formula, space group, case, functional, remark, result
CoSi2, Fm-3m, "one excess Zn atom, occupying a Co site after displacing its Co atom", r2SCAN, -, Zn Bader charge -0.34 e; atomic magnetic moment of zinc 0 μ_B; trace of the relaxation volume tensor 10.4 Å3; d_min(Zn-Si) 2.43 Å; d_min(Zn-Co) 2.49 Å
anatase-type TiO2 with Ti-site co-doping by 2 In and 1 W per 16 formula units, -, "lowest in energy of the arrangements tried, cell shape and volume relaxed, space group C2, parent anatase cell axes with a ≤ b", r²SCAN+rVV10, "this method missed its lab check; the cell is polar, so this may be a frozen ferroelectric's response", soft-mode wavenumber along a 243 1/cm; b-axis soft-mode frequency 243 1/cm; ω_soft (E ∥ c) 324 1/cm; relative contribution of the soft mode to the lattice dielectric constant along a 0.21; fraction of the b-axis ionic permittivity due to the soft mode 0.21; proportion of the ionic dielectric response along c arising from the soft phonon 0.30
c-In2O3, -, "missing indium atom paired with nitrogen incorporated on the oxygen sublattice, In site with 6 O ligands, mean bond length 2.19 Å, net spin moment 1 μB when the charge is +1 and 2 μB when it is 0, metastable geometry at charge +1", r2SCAN, one charge is never the lowest (negative U); this method missed its lab check, donor level (+/0) above Ev 1.10 eV; donor ionization energy (+/0) 0.57 eV
AlSb, F-43m, "Au on Al's site at the Al core of the 30° Shockley partial, Burgers vector 1/6⟨112⟩, line along ⟨110⟩, glide plane (111), core structure: glide set, with its core atoms paired along the line, one defect per 17.5 Å of line", HSE06 on r²SCAN geometries, not checked against measurements, "lowest-formation-energy charge state in the dislocation core, EF at midgap 0.00 e; equilibrium charge state q in the bulk for EF = E_VBM + Eg/2 -2 e; (0/-2) transition level above the bulk valence band maximum for the defect at the dislocation core 1.30 eV; +1/0 charge-state transition energy in the bulk crystal, away from the dislocation, referenced to the bulk valence band edge 0.07 eV; 0/-1 charge-state transition energy in the bulk crystal, away from the dislocation, referenced to the bulk valence band edge 0.40 eV; -1/-2 charge-state transition energy in the bulk crystal, away from the dislocation, referenced to the bulk valence band edge 0.74 eV"
Ru(0001) with a (2×2) O adlayer at quarter-monolayer coverage in hcp hollows, -, "band of the umbrella of CH3 bonded to Ru (one mode per cell) at the reacting site after the step InMe3 → InMe2* + Me*, supercell cross-section 1.0 nm²", rev-vdW-DF2, such values missed their lab check in r2SCAN+rVV10; the product may have lower forms, wave number (harmonic) 1066 1/cm
hydroxylated α-Al2O3(0001) surface with 15.3 bridging OH groups per nm², -, "Al atom (bonded to 3 O and Al of the surface) of the adsorbed product of the step O-H* + (O)2AlEt* → (O)3Al* + C2H6 (earlier: AlEt3 monomer binds at O-H and loses Et as C2H6, then the grafted group loses Et as C2H6 to another O-H), adsorption density 0.73 nm⁻²", PBEsol ΔSCF on r²SCAN+rVV10 geometries, not checked against measurements; the product may have lower forms, Al 2p3/2 binding energy shift with respect to Al bound to 3 C in gas-phase triethylaluminum -1.64 eV
am-InGaZnO4, -, "Ga atom (bonded to 4 O; 3.91 Å from the defect) at an O vacancy with one H 2.2 Å away (charge -1; as H on metal; the missing O was bonded to 1 Ga and 2 Zn; the metals nearest to the vacant site are Zn at 1.6 Å, Ga at 1.7 Å, Zn at 1.7 Å, Zn at 2.7 Å and Zn at 3.3 Å)", r2SCAN, "not checked against measurements; a learned potential made the glass; it may ionize in a larger cell; metals trap two of the electrons, and in HSE06 such forms are almost never as stable as charge +1; without the cell's charged background, about 0.2 eV higher per unit of positive charge; with the core hole its sign may differ", initial-state Ga 1s core-level shift (CLS) from the mean Ga binding energy in the defect-free film -0.24 eV; change in the atom's initial-state Ga 1s binding energy on introducing the defect -0.28 eV
diamond-cubic Ge, -, "fluorine interstitial defect paired with a fluorine interstitial defect, at the measured lattice, charge 0, C2h symmetry, local vibrational mode: the 3rd highest of 4, shared by the defect's F and F", RPBE, the cell may be too small, vibrational wavenumber in the harmonic approximation using a cell with 64 sites and a single k point 333 1/cm
clean Pt(111), -, "reaction Et* → CH2=CH2* + H* (ligand's decomposition on a metal; following C2H6 → Et* + H), periodic surface cell, 1.07 nm²", rev-vdW-DF2//r²SCAN+rVV10, not checked against measurements; its electronic state is in doubt, ΔE_rxn -0.22 eV
non-crystalline In-Zn oxide of metal composition In:Zn = 1:3, -, "Zn atom (bonded to 4 O; 2.48 Å from the defect) at interstitial H (charge +1; as a hydroxyl; nearest metals Zn at 2.4 Å, In at 2.5 Å, Zn at 2.5 Å, In at 2.6 Å and Zn at 3.0 Å)", LAK on r²SCAN geometries, such values missed their lab check; a learned potential made the glass, ⁶⁷Zn C_Q 18.4 MHz
Mo3Si, Pm-3n, Cr on Si's site, optB86b-vdW on r²SCAN geometries, not checked against measurements, "defect formation energy of dissolved Cr, chemical potentials fixed by bulk Cr and bulk Si 1.96 eV"
gaseous CaMe2, -, name: dimethylcalcium, binary-encounter-Bethe (BEB) theory on G0W0 levels//ωB97X-D3(BJ), not checked against measurements, total electron-impact ionization cross section at 50 eV 12.1 Å²; total electron-impact ionization cross section at 70 eV 12.0 Å²; total electron-impact ionization cross section at 100 eV 11.0 Å²; total electron-impact ionization cross section at 200 eV 8.14 Å²; total electron-impact ionization cross section at 500 eV 4.52 Å²; total electron-impact ionization cross section at 1000 eV 2.68 Å²
one excess Ni atom in amorphous Si-rich silicon nitride (SiN) hydrogenated to 13 at.% H, -, "+2 charge state, Fermi level at the middle of the gap, averaged over supercells using the most stable site in each", r2SCAN, not checked against measurements; the glass is a bond-switching model; the glass settled further in some cells, formation energy in the Ni-rich limit (bulk Ni reference) 3.11 eV; solution energy relative to an isolated Ni atom -1.48 eV
InP(110) (clean surface), -, "N atom (in C6H18N3Ti; bonded to 2 C and Ti; one of 2 alike) of the adsorbed product of the step Ti(NMe2)4 → Ti(NMe2)3* + NMe2*, adsorption density 0.68 nm⁻²", r²SCAN ΔSCF on r²SCAN+rVV10 geometries, "its lab check passed, but had no case like this; the product may have lower forms", "N 1s BE (vs. E_vac of the adsorbate-free surface, one-point calibration to experiment) 403.44 eV"
"hydroxylated α-cristobalite SiO2(101) (single silanols, 4.9 OH/nm²)", -, "band of the Al-C stretch of CH3 bonded to Al (mixed with the antisymmetric Al-O stretch of O bonded to two Al and C; one mode per cell) at the reacting site after the step O-SiMe3* + [AlMe2(OiPr)]2 → O-Al2Me3(OiPr)2* + SiMe4 (earlier: SiMe3(NMe2) binds at O-H and loses NMe2 as HNMe2), supercell cross-section 1.6 nm²", rev-vdW-DF2, "such values missed their lab check in r2SCAN+rVV10; the product may have lower forms; less sure, as it couples to atoms that were held", wave number (harmonic) 688 1/cm
Zr-doped rock-salt MgO with 2 Mg vacancies (2 Zr for Mg in 16 formula units), -, "most stable configuration found, fully relaxed, C2/m symmetry, pseudocubic a ≤ b ≤ c", PBEsol on r²SCAN+rVV10 geometries, not checked against measurements, mean Z*aa(Mg) 2.03 e; average Mg Born charge Z* parallel to b 2.03 e; mean Born effective charge Z*cc of Mg 2.03 e; mean Z*aa(Zr) 4.77 e; average Zr Born charge Z* parallel to b 4.49 e; mean Born effective charge Z*cc of Zr 4.49 e
RhAl, Pm-3m, "phosphorus interstitial defect, most stable position, P coordination: 2 Al + 4 Rh", r2SCAN, "rough, from a coarse k-mesh", trace of the relaxation volume tensor 25.2 Å3
Cu3Al, Pmmn, "isolated 1.26 nm thick (100) slab, a shorter than b, 6 atomic layers, 300 K, current along [010]", r2SCAN, not checked against measurements, Sharvin conductance per unit width with EF shifted by -0.2 eV 14.5 G₀/nm; Sharvin conductance per unit width with EF shifted by -0.1 eV 14.3 G₀/nm; Sharvin conductance per unit width with EF shifted by +0.1 eV 14.1 G₀/nm; Sharvin conductance per unit width with EF shifted by +0.2 eV 14.9 G₀/nm
HfO2, Pca21, "zirconium incorporated on the hafnium sublattice paired with titanium incorporated on the hafnium sublattice, charge -1, spin 1/2, about C1 symmetry, nucleus: O with 3 Hf at 2.09 to 2.20 Å and 1 Ti at 2.18 Å, 2.18 Å from the atom with the most spin", r²SCAN on HSE06 geometries, the electron may be partly the host's own, eQV_zz/h at the ¹⁷O nucleus -1.55 MHz; spin-up minus spin-down electron count in the atom's Voronoi cell 0.014 electrons
rock salt AlN with Mg on 6.25% of the cation sites and compensating vacancies on 2.08% of the N sites, -, "stress-free, one quasi-random Al45Mg3N47 cell", HSE06 on r²SCAN+rVV10 geometries, not checked against measurements, "VBO vs. wurtzite phase, anion-site alignment 0.63 eV; lowest unoccupied level relative to that of the wurtzite phase, aligned at the anions 0.05 eV"
Mo(PhEt) adsorbed on Mo(321) precovered with 13.2 O per nm², -, "1.67 nm² cell, PhEt: ethylbenzene", rev-vdW-DF2, the layer has a lower arrangement that the search missed, "net Bader charge of the adsorbate 0.71 e; work function change upon adsorption, ΔΦ -1.13 eV; highest harmonic vibrational frequency of the adsorbate 3122 1/cm"
rock-salt CaO with 4 Sr for Ca in 16 formula units, -, "one quasi-random cell, stress-free, space group Fmm2", DD-PBE0 on r²SCAN+rVV10 geometries, not checked against measurements, calculated Eg 5.92 eV
gaseous CrO2(NEtMe)2, -, name: bis(ethylmethylamido)dioxochromium, ωB97X-D3(BJ), -, Hirshfeld atomic charge of Cr 0.70 e; Hirshfeld charge per O atom -0.34 e; Hirshfeld charge on each ethylmethylamido ligand -0.02 e
4H-SiC, P63mc, "tungsten incorporated on the carbon sublattice, 4H polytype, hexagonal C site, charge state +2, W relaxed off-center, resembling a vacancy-interstitial pair, free-carrier scattering neglected, defect concentration 1×10²⁰ cm⁻³, directionally averaged", PBEsol (partly with r²SCAN force constants) + T-matrix and Boltzmann transport, "the same calculation in r2SCAN missed its lab check on dopants that give free carriers; the defect's scattering is probably a little low; from a small supercell, whose images affect the defect strongly", reduction in lattice thermal conductivity at room temperature 82 %; Δ(1/κ) at room temperature 10 m K/kW
reaction Ru(chd)(CO)3* → Ru(cyclo[CH2CHCHCHCHCH])(CO)3* + H* on Al/Ru-terminated RuAl(110), -, "chd: 1,3-cyclohexadiene", RPBE//rev-vdW-DF2, "the barrier may be far too high, as the path may not begin at the reactant's lowest pose", activation barrier relative to the adsorbed reactant 1.73 eV; transition-state energy referenced to the vapor-phase reactant 0.39 eV
"GaN(0001) with θ(Cl) = 3/4 ML, 1 ML being one per top Ga", -, "one impact of a neutral 15 eV Ar atom, incidence angle 0° from the normal, aiming point displaced 0.1 Å from the centre of the widest gap between the outermost atoms, closest approach of the incident line 0.89 Å to Ga 0.1 Å down and 0.96 Å to N 0.7 Å down from the top, substrate temperature 0 K, at the moment of largest force on the projectile", PBEsol on r²SCAN geometries, "not checked against measurements; one trajectory, not a mean", E_pot relative to the resting slab plus the isolated projectile 7.42 eV
reaction Al(N(CH3)2)3* → Al(N(CH3)2)2* + N(CH3)2* on Al-terminated θ-CuAl2(001) precovered with 2.2 dmap per nm², -, "1.83 nm² cell, dmap: 1-dimethylamino-2-propoxide", r²SCAN+rVV10//rev-vdW-DF2, "the same calculation in rev-vdW-DF2 missed its lab check on clean surfaces' barriers; the surface itself rearranges; the layer rearranges into a higher form than its reference, and a lower one may exist", "ΔΔE_TS (covered − clean, each vs. gas phase) 1.90 eV"
CH3 on Rh(111) with 1.9 preadsorbed MeCp ligands per nm², -, cell cross-section 1.57 nm^2, rev-vdW-DF2, -, "net Bader charge of the adsorbate -0.19 e; work function change upon adsorption, ΔΦ 0.03 eV; highest harmonic vibrational frequency of the adsorbate 2994 1/cm"
"substrate-free Hf0.5Zr0.5O2 film with a thickness of 12 cation layers, cut parallel to the (011) plane of the polar Pca21 crystal", -, "polar axis along c, alternating Hf and Zr planes, 3 H2O adsorbed on each surface and 1 H⁺ transferred from the positive to the negative surface per 37 Å² cell", r²SCAN+rVV10, not checked against measurements; some molecules are loosely bound and turn easily; sensitive to the arrangement of H, vacuum-level shift on going from the negatively to the positively polarised face -0.51 eV
Si–H bond-breaking reaction of the model silicon cluster SiH(SiH3)2-H with OH⁻ in water, -, "1 M etchant, 2 more waters treated explicitly, associative channel", ωB97M-V/SMD//B3LYP-D4, "this method missed its lab check; no saddle was found, so a constrained structure stands in for it", electronic energy ΔE of the second TS (rupture of the Si–H bond) measured from the separated reactants 4.5 kJ mol⁻¹
H diffusion along the coincidence interface of Mo(110) with bcc Ta(110), -, "commensurate 9:8 supercell, rotated 19.5°, with Ta strained 1.1%/1.1%", RPBE, the same calculation in r2SCAN missed its lab check; an idealized interface; the defect probably lies lower away from the interface; an atom of the conductor has entered the other material, diffusion barrier of interstitial H along [-111] 0.29 eV; diffusion barrier of interstitial H along [1-12] 0.29 eV
excess Be atom in non-crystalline Ru80P20, -, "optimized from starting points in the largest free-volume pockets, avg. over sites", r2SCAN, not checked against measurements; a learned potential made the glass, "formation energy in the Be-rich limit (bulk Be reference) -0.63 eV; solution energy at the saddle point of the lowest-barrier hop, relative to bulk Be 0.50 eV"